DD-PBE0 on HSE06 geometries gives B on C's site next to Cl on C's site in 4H-SiC [P63mc] (4H polytype, charge +1, spin 1/2, on the hexagonal site of C and the quasi-cubic site of C, about Cs symmetry, nucleus: Si with 4 C at 1.88 to 1.91 Å and 1 Si at 2.61 Å, 2.61 Å from the atom with the most spin) a net spin within the atom's Voronoi cell of 0.054 electrons.
PBEsol on HSE06 geometries gives the Lu-W pair (LuHf–WHf) in monoclinic hafnium(IV) oxide [P2$_{1}$/c, monoclinic] (charge -1, spin 1, about C1 symmetry, nucleus: Hf with 7 O at 2.04 to 2.24 Å, 3.41 Å from the atom with the most spin) a net spin within the atom's Voronoi cell of 0.012 electrons.
hybrid DFT (HSE06) predicts that N on Ge's site next to a vacancy of Ge in diamond-cubic Ge [Fd-3m] (at the measured lattice, charge -2, spin 1/2, about Cs symmetry, nucleus: Ge with 4 Ge at 2.45 to 2.47 Å, 4.32 Å from the atom with the most spin, mean of 2 alike) (remark: probably depends on the cell's size; sensitive to the k-mesh) has a net spin within the atom's Voronoi cell of 0.016 electrons, a s-orbital spin population in the atom's PAW sphere of 0.002 electrons and a net p-electron spin within the atom's projector augmented-wave sphere of 0.009 electrons.
r2SCAN on HSE06 geometries predicts that C on O's site next to F on O's site in monoclinic ZrO2 [P21/c] (charge 0, spin 1/2, on the O site with 4 Zr at a mean 2.21 Å and the O site with 3 Zr at a mean 2.09 Å, about C1 symmetry, nucleus: O with 4 Zr at 2.14 to 2.30 Å, 2.75 Å from the atom with the most spin) (remark: this charge is never the stable one) has a net spin within the atom's Voronoi cell of 0.040 electrons.
DD-PBE0 on HSE06 geometries gives Al on Zr's site next to a vacancy of O in HfZrO4 [Pc] (polar orthorhombic phase, Hf and Zr in alternate (001) planes, charge 0, spin 1/2, on the O site with 2 Hf and 2 Zr at a mean 2.19 Å, about C1 symmetry, nucleus: Zr with 6 O at 2.04 to 2.24 Å, with the most spin) a net spin within the atom's Voronoi cell of 0.347 electrons.
PBEsol on HSE06 geometries predicts that Al on Si's site next to F on O's site in ZrSiO4 [I41/amd] (charge -1, spin 1/2, about Cs symmetry, nucleus: Zr with 7 O at 2.16 to 2.34 Å and 1 F at 2.25 Å, with the most spin) has a net spin within the atom's Voronoi cell of 0.491 electrons.
hybrid DFT (HSE06) predicts that the Ga-Ni pair (Ga$_{Si}$–Ni$_{i}$) in Si (elemental silicon) (charge 0, spin 1/2, about Cs symmetry, nucleus: Ga with 4 Si at 2.36 to 2.55 Å and 1 Ni at 2.37 Å, part of the defect, 2.37 Å from the atom with the most spin) has a net spin within the atom's Voronoi cell of 0.105 electrons, a s-orbital spin population in the atom's PAW sphere of 0.002 electrons, a net p-electron spin within the atom's projector augmented-wave sphere of 0.085 electrons and a d-projected spin magnetization within the atom's PAW sphere of -0.001 electrons.
r2SCAN on HSE06 geometries predicts that Pt on Ga's site in zinc-blende GaAs [F-43m] (charge +1, spin 1, about Cs symmetry, nucleus: As with 4 Ga at 2.45 to 2.46 Å, 6.16 Å from the atom with the most spin, mean of 2 alike) (remark: the ground state is unsure; sensitive to the k-mesh) has a net spin within the atom's Voronoi cell of 0.027 electrons.